DFT results

According to HSE, the (110) surface of Sr2PtH6 (space group Cmce) (7.7 Å film) has a separation of the film's two opposite outermost atomic planes of 7.049 Å and a smallest interatomic separation of 1.649 Å.

At the HSE level, the (010) surface plane of alpha-HGaO2 (space group Pnma) (7.4 Å thick layer) shows a separation of the film's two opposite outermost atomic planes of 6.568 Å and a smallest interatomic separation of 0.976 Å.

According to GGA-PBEsol, the (010) surface plane of Nd2LiO3H (space group Immm) (3.6 Å thick layer) has a separation of the film's two opposite outermost atomic planes of 2.668 Å and a smallest interatomic separation of 1.725 Å.

According to r²SCAN, the (101) surface of BaFe2Si2 (space group I4/mmm) (15.2 Å film) has a separation of the film's two opposite outermost atomic planes of 13.71 Å.

At the r²SCAN level, the (001) surface of rock-salt NaCl (space group Fm-3m) (14.0 Å film) (remark: doubtful) shows a separation of the film's two opposite outermost atomic planes of 11.26 Å and a smallest interatomic separation of 2.744 Å.

According to GGA-PBEsol, the (11-20) surface plane of Al2SrH2 (space group P-3m1) (11.3 Å thick layer) has a separation of the film's two opposite outermost atomic planes of 9.141 Å and a smallest interatomic separation of 1.720 Å.

At the HSE level, the (001) surface plane of beta-potassium tetrahydroborate (16.3 Å thick layer) shows a separation of the film's two opposite outermost atomic planes of 14.63 Å and a smallest interatomic separation of 1.224 Å.

At the r²SCAN level, the (001) surface plane of GaKH2 (space group Cmcm) (9.0 Å thick layer) shows a separation of the film's two opposite outermost atomic planes of 7.058 Å and a smallest interatomic separation of 1.625 Å.

At the r²SCAN level, the (10-10) surface plane of AlCr2 (space group P-3m1) (3.5 Å thick layer) shows a separation of the film's two opposite outermost atomic planes of 1.853 Å.

According to HSE, the (11-20) surface of Rb4KH5 (space group R-3m) (4.1 Å film) has a separation of the film's two opposite outermost atomic planes of 1.959 Å and a smallest interatomic separation of 2.581 Å.

According to GGA-PBEsol, the (100) surface plane of BiIn3Ba (space group I4mm) (7.3 Å thick layer) (remark: doubtful: the cells may differ in a second way, such as a distortion that only some of them made, so their differences needn't come from the stated change) has a separation of the film's two opposite outermost atomic planes of 5.229 Å.

At the HSE level, the (101) surface plane of Ba2TeH2 (space group I4/mmm) (12.4 Å thick layer) shows a separation of the film's two opposite outermost atomic planes of 10.88 Å and a smallest interatomic separation of 2.501 Å.

At the GGA-PBEsol level, the (11-20) surface plane of Al5Ag2Ni (space group R3m) (5.7 Å thick layer) shows a separation of the film's two opposite outermost atomic planes of 4.251 Å and a smallest interatomic separation of 2.318 Å.

According to HSE, the (110) surface plane of HfH2Se2 (space group C2/m) (13.2 Å thick layer) has a separation of the film's two opposite outermost atomic planes of 12.44 Å and a smallest interatomic separation of 0.745 Å.

According to HSE, the (110) surface plane of SrHN (space group I4mm) (13.2 Å thick layer) has a separation of the film's two opposite outermost atomic planes of 12.51 Å and a smallest interatomic separation of 1.029 Å.

According to r²SCAN, the (010) surface plane of K5H3F2 (space group C2/m) (5.8 Å thick layer) has a separation of the film's two opposite outermost atomic planes of 3.906 Å and a smallest interatomic separation of 2.587 Å.

At the HSE level, the (11-20) surface of Rb2NaMnH6 (space group P-3m1) (5.9 Å film) shows a separation of the film's two opposite outermost atomic planes of 4.794 Å and a smallest interatomic separation of 1.654 Å.

At the HSE level, the (11-20) surface plane of InKSbH (space group R3m) (6.8 Å thick layer) shows a separation of the film's two opposite outermost atomic planes of 5.111 Å and a smallest interatomic separation of 1.804 Å.

At the r²SCAN level, the (0001) surface of Pd2Sn3 (space group P63/mmc) (13.0 Å film) (remark: doubtful: the k-mesh, or the interpolation on it, may be too coarse) shows a separation of the film's two opposite outermost atomic planes of 11.00 Å and a smallest interatomic separation of 2.652 Å.

At the HSE level, the (100) surface plane of MgKRbH4 (space group I4mm) (10.1 Å thick layer) shows a separation of the film's two opposite outermost atomic planes of 8.291 Å and a smallest interatomic separation of 1.944 Å.

At the r²SCAN level, the (11-20) surface plane of AgPd2La3 (space group R-3c) (3.8 Å thick layer) (remark: doubtful: the cell's symmetry or starting geometry may have kept it from a lower structure) shows a separation of the film's two opposite outermost atomic planes of 2.276 Å.

At the HSE level, the (100) surface plane of CsHO (space group Pnma) (8.8 Å thick layer) shows a separation of the film's two opposite outermost atomic planes of 8.292 Å and a smallest interatomic separation of 0.958 Å.

At the r²SCAN level, the (11-20) surface plane of GaSrSiH (space group P3m1) (6.2 Å thick layer) shows a separation of the film's two opposite outermost atomic planes of 6.471 Å.

At the r²SCAN level, the (100) surface plane of Ru3Cr (space group Imm2) (4.0 Å thick layer) (remark: doubtful: a missing or small moment may come from starting with too little spin, or none) shows a separation of the film's two opposite outermost atomic planes of 2.492 Å and a smallest interatomic separation of 2.042 Å.

According to HSE, the (100) surface plane of TlHBr2 (space group I4/mcm) (14.7 Å thick layer) has a separation of the film's two opposite outermost atomic planes of 14.60 Å and a smallest interatomic separation of 1.467 Å.

At the HSE level, the (11-20) surface plane of AuLiH2 (space group R-3m) (4.7 Å thick layer) shows a separation of the film's two opposite outermost atomic planes of 3.348 Å and a smallest interatomic separation of 1.641 Å.

At the HSE level, the (100) surface plane of BiMgBaH (space group P4/nmm) (7.1 Å thick layer) shows a separation of the film's two opposite outermost atomic planes of 5.097 Å and a smallest interatomic separation of 2.509 Å.

According to HSE, the (110) surface plane of PdFr2H6 (space group Fm-3m) (9.6 Å thick layer) has a separation of the film's two opposite outermost atomic planes of 8.568 Å and a smallest interatomic separation of 1.603 Å.

According to HSE, the (010) surface of CaH2F4 (space group Fddd) (7.5 Å film) has a separation of the film's two opposite outermost atomic planes of 6.401 Å and a smallest interatomic separation of 1.040 Å.